Computed values

- Pb$_2$BeSSe$_2$ (I4mm, tetragonal): PET-OMAD-S (machine-learned potential) enthalpy of formation -0.4 eV atom⁻¹